First-principles data

Task: estimate the HSE06 result for MAX-phase V₂CGe (at 9 GPa).
Answer: volume per atom 11.0 A^3/atom